DFT results

Crystal & Space group & Functional & Average volume per atom [Å³ per atom] \\
\hline
Rb2AuAgS2 & C2/m & optB88-vdW & 33 \\